{"compound": "interstitial H beneath the Al-terminated (110) surface of γ-TiAl", "system": "indices of the four-atom cell, 1.5 H atoms/nm², most stable site 2.15 to 5 Å deep", "method": "rev-vdW-DF2", "remark": "this method missed its lab check on pure metals", "absorption energy of H relative to ½ H2(g) (negative = exothermic) [eV]": -0.13, "E_rel with respect to H_ads [eV]": 0.40}
{"compound": "SiHI2* on Si-terminated RhSi(011) (MnP prototype, b < a < c) at a preadsorbed F coverage of 10.1 nm⁻²", "system": "lateral cell area: 1.58 nm²", "method": "rev-vdW-DF2", "remark": "this method missed its lab check on clean surfaces; the surface itself rearranges; the layer rearranges into a lower form than its reference; the layer has a lower arrangement that the search missed; may include a further rebuilding of the surface", "ΔE_f (vs. HI(g), SiH4(g), H2(g)) [eV]": -3.48}
{"compound": "the first transition state in the aqueous cleavage of the Si-O bond of Si(OH)3-OH by H3PO4", "system": "no further explicit waters, etchant at 1 mol/L, associative path; at this point: Si-O forms and H transfer", "method": "B3LYP-D4/C-PCM", "Si-O bond distance (bond to the leaving group) [Å]": 1.691, "magnitude of the unstable-mode frequency [cm^-1]": 382, "internuclear distance of the nascent Si–O bond [Å]": 1.953, "angle between the forming bond and the leaving-group bond [degrees]": 172}
{"compound": "gallium mononitride", "system": "Be_i–B_Ga complex, charge 0, C1 but nearly Cs symmetry, local vibrational mode: the 10th highest of 13, in a phonon gap", "method": "DFT-r2SCAN", "fraction of the mode's kinetic energy on one N atom 1.43 Å from the defect B atom": 0.21, "KE(defect B)/KE(mode)": 0.15, "fraction of the mode's kinetic energy on one N atom 1.65 Å from the defect Be atom": 0.13, "proportion of the vibrational mode's kinetic energy carried by an N neighbour 1.52 Å away from the B of the defect (greater share of 2 such neighbours)": 0.11, "proportion of the vibrational mode's kinetic energy carried by an N neighbour 1.52 Å away from the B of the defect (lesser share of 2 such neighbours)": 0.10, "KE(defect Be)/KE(mode)": 0.07}
{"compound": "the reaction Ni(tmeda)(CH3)Cl* + H* → Ni(tmeda)Cl* + CH4* on Ni(111)", "system": "tmeda: tetramethylethylenediamine", "method": "r2SCAN+rVV10//rev-vdW-DF2", "remark": "this method puts whole depositions too far uphill", "surface reaction energy ΔE, each adsorbate in its own cell [eV]": -0.72}
{"compound": "Sc in place of Zn at the 180° domain wall on (21-30) in wurtzite ZnO", "system": "an IDB* with a kink every 2½ cells, whose step moves those kinks, charge +1, one defect per 89 Å² of wall", "method": "LDA on r2SCAN+rVV10 geometries", "remark": "not checked against measurements; uncorrected for its images' field, which can attract the wall", "energy of attraction between the defect and the domain wall (negative if they repel) [eV]": 0.058, "defect energy offset between the two domains, magnitude [eV]": 0.000}
{"compound": "α-cristobalite SiO2(101) with 4.9 single silanols per nm²", "system": "reaction O-Mg(C5H5)* + O3 → O-Mg(C5H5O3)* (oxidant's insertion; following O-H* + MgCp2 → O-Mg(C5H5)* + CpH; the grafted Mg is bonded to one O and one OH of the surface), 1.63 nm² cell", "method": "r2SCAN+rVV10", "remark": "not checked against measurements; a barrierless path may exist; a higher saddle may lie on the way; a spin crossing wasn't calculated; its electronic state is in doubt; one determinant describes ozone poorly; other bonds change too; the saddle covers only part of the step; the saddle may be that of another motion", "reverse barrier from an intermediate [eV]": 1.25, "overall energy barrier (largest rise from any state to a later one) [eV]": 0.16}
{"compound": "wurtzite AlN", "space_group": "P63mc", "system": "vacancy on Al's site, charge -3", "method": "PBEsol (partly with r2SCAN force constants) + T-matrix", "remark": "not checked against measurements; the defect's scattering is probably a little low; a charged defect's resonance can depend on the cell's size; a lower structure may have been missed; this charge state may not be the stable one; rough, as a distortion around the defect is nearly unstable", "lowest frequency of resonant phonon scattering, identified from phase shifts, sharp or broad [THz]": 2.6}
{"compound": "InGaZnO4 (space group R3m) with 6.25% B substitution on the Zn sublattice (7.7×10²⁰ cm⁻³)", "system": "non-SOC calculation, crystal with distinct Ga and Zn layers, ordered array of charge-neutral dopants, local symmetry C_s, undoped lattice constants from r2SCAN", "method": "DFT-r2SCAN", "remark": "not checked against measurements; another form is close in energy, and other methods may prefer it", "n/N_D": 1}
{"compound": "amorphous In-Ga-Zn-O (In:Ga:Zn = 1:1:4)", "system": "Zn atom (bonded to 4 O; 2.48 Å from the defect) (the higher in coupling of 2 such) at interstitial H (charge -1; as a hydroxyl; nearest metals Zn at 2.5 Å, Zn at 2.5 Å, Zn at 2.5 Å, Zn at 2.8 Å and Ga at 3.2 Å)", "method": "LAK on r2SCAN geometries", "remark": "such values missed their lab check; a learned potential made the glass; it may ionize in a larger cell; metals trap two of the electrons, and in HSE06 such forms are almost never as stable as charge +1", "⁶⁷Zn C_Q [MHz]": 19.5}
{"compound": "yttrium adatom on aluminum (111)", "method": "transition-state theory on RPBE with r2SCAN+rVV10's prefactor", "remark": "the same calculation in r2SCAN+rVV10 missed its lab check on barriers", "adatom hop rate per path along the easy diffusion direction at 25 °C [s⁻¹]": 1.3e+10, "adatom hop rate per path along the easy diffusion direction at 100 °C [s⁻¹]": 3.4e+10}
{"compound": "gas-phase formation of GeH3Cl and BH2Cl from GeH2Cl2 and BH3 via ligand exchange", "method": "transition-state theory with Eckart tunneling on ωB97M-V//ωB97X-D3(BJ)", "remark": "not checked against measurements", "log10 k_HPL at 100 °C (k in cm³/molecule/s)": -18.6, "log10 k_HPL at 200 °C (k in cm³/molecule/s)": -17.4, "log10 k_HPL at 300 °C (k in cm³/molecule/s)": -16.7, "log10 k_HPL at 400 °C (k in cm³/molecule/s)": -16.1}